| Compound | Space group | Theory | Remark | ω_max(Γ) [cm^-1] |
|---|---|---|---|---|
| PdPt2Y | P4/mmm | PBEsol | without LO-TO splitting | 200 |